Task: estimate the r²SCAN result for the 197Au Mössbauer spectrum of MgMnPdAu (F-43m).
Answer: quadrupole splitting (QS) at the Au site -0.33 mm/s, EFG Vzz (Au) -3.09 ×10²¹ V/m² and electric field gradient asymmetry η at the gold nucleus 0.33